DFT results

formula & space group & method & remark & result \\
\hline
Zr4C2BiS & P-6m2 & r2SCAN & - & resistivity × MFP, worst axis 49.6 ×10⁻¹⁶ Ω m² \\
LiEuBO$_3$ & #12 & r2SCAN & - & electronic density of states at the Fermi level N(E$_F$) 0.029 per eV per atom \\
C$_7$H$_{14}$AgF$_3$O$_3$S$_4$Si & #4 & r2SCAN+rVV10 & - & C$_{44}$ 6.9 GPa; C$_{55}$ 6.3 GPa; C$_{66}$ 7.9 GPa; C$_{15}$ 0.5 GPa; C$_{25}$ 1.6 GPa; C$_{35}$ 0.2 GPa \\
La$_3$Ni$_2$Si$_2$N$_3$ & #139 & r2SCAN & metallic, and in good metals electrons carry most of the heat & K/μ 2.00; longitudinal wave speed c$_L$ 6.05 km/s; transverse acoustic velocity 3.31 km/s; Debye-averaged speed of sound 3.70 km/s; θ$_D$ 437 K; minimal lattice thermal conductivity (k$_{min}$) 1.1 W/mK \\
Li3CeSc2Te6 & C2/m & r2SCAN+rVV10 & - & closest Li–Te contact distance 2.89 Å; closest Sc–Te contact distance 2.95 Å; closest Ce–Te contact distance 3.14 Å \\
C12H8Cl2CoN4 & Fdd2 & r2SCAN+rVV10 & - & Co 3d electron count per atom (filled states) 7.3; Co 3d-band center vs. VBM (occupied states) -1.98 eV; C 2p electron count per atom (filled states) 2.5; C 2p-band center vs. VBM (occupied states) -5.73 eV; N 2p electron count per atom (filled states) 3.4; N 2p-band center vs. VBM (occupied states) -4.43 eV \\
MgNiAs & Pnma & r2SCAN & - & absorption cross section per unit volume of a small sphere in water from 400 to 700 nm 13 μm²/μm³; absorption cross section per unit volume of a small sphere in water from 700 to 1350 nm 11 μm²/μm³ \\
iron nickel gold nitride (FeNi₂AuN) & P4/mmm, tetragonal & r2SCAN & - & N 2p electron count per atom (filled states) 4.4; occupied N 2p band center relative to the Fermi level -6.31 eV \\
Ag$_2$Zn & #164 & r2SCAN & - & absorption cross section per unit volume of a small sphere in water from 400 to 700 nm 28 μm²/μm³; absorption cross section per unit volume of a small sphere in water from 700 to 1350 nm 1.6 μm²/μm³ \\
Sr$_2$Pd$_4$Bi$_3$Sb & #115 & r2SCAN+rVV10 & - & closest Pd–Bi contact distance 2.70 Å; closest Pd–Sb contact distance 2.73 Å; closest Sr–Pd contact distance 3.53 Å \\
Ca$_2$NiRh$_4$Sb$_3$ & #115 & r2SCAN & - & volume 19.9 Å^3/atom \\
Ca$_3$GaP$_3$ & #64 & r2SCAN + spin-orbit coupling & - & electronic band gap at the r2SCAN+SOC level 0.93 eV \\
Sr$_3$Au$_{11}$ & #71 & r2SCAN & - & volume 22.3 Å^3/atom \\
Ti2Ni2Ir2GaAl & P-4m2 & r2SCAN & - & average interband ε₂ between 800 and 2500 nm 29 \\
MoCrRh6 & P4/mmm & r2SCAN & - & absorption cross section per unit volume of a small sphere in water from 400 to 700 nm 6.8 μm²/μm³; absorption cross section per unit volume of a small sphere in water from 700 to 1350 nm 2.4 μm²/μm³ \\
NaCuScCl$_6$ & #5 & r2SCAN & - & m$_h$* along [10$\bar{1}$] 1.7 m₀ \\
Sr$_2$Pd$_4$ZnSi$_3$ & #115 & r2SCAN & - & ΔH$_f$ -0.73 eV atom⁻¹ \\
Rh$_5$Sn & #12 & r2SCAN & - & imaginary dielectric function ε$_2$ (interband only) at 0.5 eV 174; imaginary dielectric function ε$_2$ (interband only) at 0.75 eV 103; imaginary dielectric function ε$_2$ (interband only) at 1 eV 78; imaginary dielectric function ε$_2$ (interband only) at 1.25 eV 55; imaginary dielectric function ε$_2$ (interband only) at 1.5 eV 44; imaginary dielectric function ε$_2$ (interband only) at 2 eV 27 \\
CaFeRuAs2 & I-4m2 & r2SCAN & - & magnetic moment 0.00 Bohr magnetons per atom \\
Hf$_4$Ru$_5$Sn & #123 & r2SCAN & - & volume 16.8 Å^3/atom \\
FeMo2Se4 & P-1 & r2SCAN & - & effective mass of electrons at an angle of 4° to the normal of the ab plane 0.23 m₀; m$_e$* at 4° from b 1.7 m₀; m$_e$* (4° from [100]) 2.9 m₀ \\
Ca$_3$Si$_2$ & #127 & r2SCAN & metallic, and in good metals electrons carry most of the heat & K/μ 1.35; longitudinal wave speed c$_L$ 6.34 km/s; transverse acoustic velocity 3.87 km/s; Debye-averaged speed of sound 4.27 km/s; θ$_D$ 427 K; minimal lattice thermal conductivity (k$_{min}$) 0.88 W/mK \\
CsYBe2Br8 & R-3 & r2SCAN + spin-orbit coupling & - & electronic band gap at the r2SCAN+SOC level 3.53 eV \\
TiCuAu & #107 & r2SCAN & - & mean Bader charge on titanium atoms 1.46 e; mean Bader charge on copper atoms -0.31 e; mean Bader charge on gold atoms -1.14 e \\